DFT results

Within vdW-DF-cx, a two-dimensional crystal of rhombohedral indium monotelluride (InTe) (R3m) (1 layer) (remark: doubtful) is found to have a conduction-band effective mass of 0.15 m0.